Computed values

* threefold-coordinated F next to Ti in HfO$_2$ at Δμ(O) = −3 eV: VASP (PBEsol, Makov-Payne) trap depth of the first electron 1.13 eV, first-electron lattice relaxation energy E$_{rel}$ 0.801 eV, BE 0.0506 eV